DFT results

Mg$_3$SeS$_2$ (P$\bar{3}$m1) / an independent-particle absorption spectrum (r²SCAN+rVV10, shifted to G0W0's gap) / Abbe number: 28.4 / long-wave birefringence by independent particles: 0.001 / spread of the onset of absorption between polarisations: 0.46 eV / long-wave refractive index by independent particles: 2.21 / electronic permittivity by independent particles: 4.90 / calculated height of the onset of absorption above the band gap: 0.89 eV
MnGeF6 (Fm-3m) / r²SCAN+U / density: 3.38 g/cm³ / energy above competing phases: 17 meV/atom
AgHg2AlSe4 (I-42m) / DD-r²SCANH with spin-orbit coupling / excess of the least direct gap over the band gap by DD-r2SCANH: 0.00 eV
Cr$_8$O$_{21}$ (P1) / r²SCAN / calculated band gap: 1.20 eV
Ca$_2$LaAgF$_8$ (I4/mmm), temperature: 300, mass of: Ag, mass: 300.0 / Boltzmann equation in r²SCAN, with Ag's mass set to 300 / share of the lattice thermal conductivity that is tunnelling between modes at 300 K by the Boltzmann equation in r2SCAN, with one element's mass changed: 20.92 % / share of the heat-carrying phonons' scattering that is by four-phonon collisions at 300 K by the Boltzmann equation in r2SCAN, with one element's mass changed: 12.9 % / free path beyond which half of the heat is carried at 300 K by the Boltzmann equation in r2SCAN, with one element's mass changed: 9.4 nm / lattice thermal conductivity along a at 300 K by the Boltzmann equation in r2SCAN, with one element's mass changed: 2.24 W/(m K) / lattice thermal conductivity along b at 300 K by the Boltzmann equation in r2SCAN, with one element's mass changed: 2.24 W/(m K) / lattice thermal conductivity along c at 300 K by the Boltzmann equation in r2SCAN, with one element's mass changed: 2.19 W/(m K)
OsAs$_4$ (C222$_1$), temperature: 300 / Boltzmann equation in PET-MAD, on a structure that the potential relaxed and DFT didn't / mean lattice thermal conductivity at 300 K by the Boltzmann equation in a learned potential: 15.02 W/(m K) / lattice thermal conductivity in its best direction at 300 K by the Boltzmann equation in a learned potential: 16.19 W/(m K) / lattice thermal conductivity in its worst direction at 300 K by the Boltzmann equation in a learned potential: 13.69 W/(m K) / ratio of the best direction's lattice thermal conductivity to the worst's at 300 K by the Boltzmann equation in a learned potential: 1.18 / mean lattice thermal conductivity with one isotope of each element at 300 K by the Boltzmann equation in a learned potential: 15.08 W/(m K) / mean width of the phonons, as a share of their frequency, at 300 K by the Boltzmann equation in a learned potential: 0.33 %
GaAlN$_2$ (P3m1) / AMSET without the carriers' screening of phonons (r²SCAN's bands fitted to HSE06's, with spin-orbit coupling) / mobility of holes at 600 K by AMSET: 9 cm²/(V s) / peak power factor with holes at 600 K by AMSET: 10.6 μW/(cm K²) / Seebeck coefficient with 10¹⁹ holes per cm³ at 600 K by AMSET: 472 μV/K / peak figure of merit with holes at 600 K for an assumed lattice: 0.45 / mobility of holes at 600 K by AMSET along the second-best axis: 11 cm²/(V s) / rate at which polar phonons scatter holes in the pure crystal at 600 K: 100.7 per ps
LaZn$_3$As$_3$ (Pnma) / r²SCAN / magnetic moment: 0.00 μB per atom
EuMoO$_4$ (I4$_1$/a) / Boltzmann equation in the hybrid HSE06 (remark: without scattering by spins) / ratio of the lattice thermal conductivity in HSE06 at 300 K in the best direction to that in the worst: 1.18 / lattice thermal conductivity in HSE06 at 300 K in the worst direction: 2.51 W/(m K) / mean lattice thermal conductivity at 300 K by the Boltzmann equation in HSE06: 2.82 W/(m K)
ScNb$_2$O$_6$ (P2$_1$/c) / PBEsol+U, of the electrons alone, at long wavelengths / birefringence: 0.232 / refractive index: 2.622
Nd2O3 (P-3m1) / r²SCAN+rVV10 (remark: 4f moments left out) / magnetic moment: 0.00 μB per atom
Zn$_4$OS$_3$ (P$\bar{4}$3m) / HSE / calculated band gap: 2.24 eV